Computed values

compound  space group  theory  remark  result
SrMnPuO6  P-31c  r2SCAN+U  -  energy above the hull (EAH) 79 meV atom⁻¹; density 6.22 g/cc
SrIn(PO₄)₂  C2/m  DFT-r2SCAN  -  E_f -2.41 eV per atom
Ir2Zn2B  Cmcm  DFT-r2SCAN  -  5d orbital population per Ir atom (occupied states) 8.2; iridium 5d band centre (filled states only, Fermi level at zero) -3.39 eV; 3d orbital population per Zn atom (occupied states) 10; zinc 3d band centre (filled states only, Fermi level at zero) -7.33 eV; 2p orbital population per B atom (occupied states) 2.6; boron 2p band centre (filled states only, Fermi level at zero) -5.39 eV
Na₄CuMo₃O₁₂  P1̄  DFT-r2SCAN  -  calculated smallest direct band-gap energy E_g,dir 1.57 eV
La₂Pd₃Al₄Si  P4̄m2  DFT-r2SCAN  -  Pd–Al nearest-neighbor distance 2.49 angstrom; Al–Si nearest-neighbor distance 2.58 angstrom; La–Al nearest-neighbor distance 3.30 angstrom
TlIn2PaBr8  P2/m  r2SCAN+rVV10  -  Bader partial charge averaged over Tl sites 0.71 e; Bader partial charge averaged over In sites 0.76 e; Bader partial charge averaged over Pa sites 2.40 e; Bader partial charge averaged over Br sites -0.58 e
Ce₃MgAlS₇  P6₃  DFT-r2SCAN  -  shear modulus of elasticity 31.9 GPa; modulus of elasticity 80.8 GPa; lateral contraction ratio ν 0.27; density 4.25 g/cc; bulk modulus of elasticity 56.5 GPa; A_U 0.61
YPt₇Sn₂P₂  I4/mmm  DFT-r2SCAN  -  elastic modulus c11 203 GPa; elastic modulus c12 148 GPa; elastic modulus c13 90.8 GPa; elastic modulus c33 254 GPa; elastic modulus c44 35.4 GPa; elastic modulus c66 97.7 GPa
SrZn  Cmcm  DFT-r2SCAN  -  bulk modulus K 26 GPa
CuMg4O5  C2/m  DFT-r2SCAN  -  ΔE to next VB (same spin) 0.06 eV
V8Ga2P  C2/m  DFT-r2SCAN  -  zz component of the Ga electric-field-gradient tensor in its principal axis system 2.26 ×10²¹ V/m²; EFG asymmetry parameter η at the Ga site 0.45; magnitude of e²qQ/h at the Ga site 9.33 MHz; Ga NQR frequency ν_NQR (highest line) 4.82 MHz; zz component of the P electric-field-gradient tensor in its principal axis system -2.23 ×10²¹ V/m²; EFG asymmetry parameter η at the P site 0.96
Hf₂MnPd  P4/mmm  DFT-r2SCAN  -  net spin moment 0.00 μB/atom
K3MnN3  C2/m  DFT-HSE06  -  calculated electronic band gap 2.36 eV
Ta₅Mo₄Au  P4/mmm  DFT-r2SCAN  metallic, and in good metals electrons carry most of the heat  B/G 3.35; P-wave velocity V_P 4.69 km s⁻¹; transverse elastic wave velocity v_t 2.17 km s⁻¹; average elastic wave velocity v_m 2.44 km s⁻¹; T_Debye 283 K; minimum lattice thermal conductivity 0.76 W/(m K)
CH₅NaO₆P₂  P2₁/c  r2SCAN+rVV10  -  band gap pressure coefficient 156 meV/GPa; calculated change in band gap per unit volumetric strain -4.15 eV; calculated direct-gap volume deformation potential a_V -4.31 eV; bulk modulus of elasticity 26.6 GPa
Li₂CoO₃  C2/m  r2SCAN+U  -  average volume per atom 8.0 Å3/atom
Sc₂HfSe₄  C2/m  DFT-r2SCAN  -  perceptual lightness L* 50; color coordinate a* 6; b* value -13; metric chroma C*_ab 14
Sr2PdRhN2  Pmmm  DFT-r2SCAN  -  ε_2^inter(0.5 eV) 23; ε_2^inter(0.75 eV) 8.9; ε_2^inter(1 eV) 6.0; ε_2^inter(1.25 eV) 5.1; ε_2^inter(1.5 eV) 3.6; ε_2^inter(2 eV) 3.4
Rb3AlSe3  C2/m  r2SCAN+rVV10  -  effective mass of electrons 0.31 m_0
TiAgZn₄  P6/mmm  DFT-r2SCAN  -  ħω_p 4.95 eV; rms Fermi velocity ⟨v_F²⟩^(1/2) 5.55 ×10⁵ m/s; product of electrical resistivity ρ and carrier mean free path λ 11.9 ×10⁻¹⁶ Ω m²; lowest Drude plasma frequency 4.44 eV; max. plasma freq. 5.83 eV; resistivity × MFP along the best axis 9.31 ×10⁻¹⁶ Ω m²
NaFe₂Br₈  P1̄  DFT-HSE06  -  largest absolute integrated magnetization in any Fe atomic sphere 3.89 μB; largest absolute integrated magnetization in any Br atomic sphere 0.19 μB
Ti₂PdCu₂  P4/nmm  DFT-r2SCAN  -  reflectivity for light of wavelength 450 nm 42 %; reflectivity for light of wavelength 550 nm 52 %; reflectivity for light of wavelength 633 nm 52 %; reflectivity for light of wavelength 650 nm 52 %
Al₇BN₈  Cm  DFT-r2SCAN  -  effective mass of electrons 0.46 m_0
V8Zn  I4/mmm  DFT-r2SCAN  -  net spin moment 0.00 μB/atom